At the PET-OMat-S (machine-learned potential) level, AlN$_{8}$Sc$_{7}$ in Cmmm, orthorhombic shows a volume per atom of 11.2 Å^3/atom.

According to DFT (r2SCAN), AlCs$_{2}$ScTe$_{4}$ in C2, monoclinic (+2% (001) biaxial strain) has a volume per atom of 45.3 Å^3/atom.

At the PET-OMAD-S (machine-learned potential) level, Mg$_{5}$Se$_{2}$Te$_{4}$Zn in P3m1, trigonal shows a volume per atom of 29.9 Å^3/atom.

According to SCAN, Nb$_{3}$Ru in Fm$\bar{3}$m, cubic has a volume per atom of 16.5 Å^3/atom.